Simulation summary

- Nb3Au2 (I4/mmm): r2SCAN elastic compliance sum S11 + S12 at 0 K 3.63 1/TPa, s13(0 K) -1.79 1/TPa, s33(0 K) 5.35 1/TPa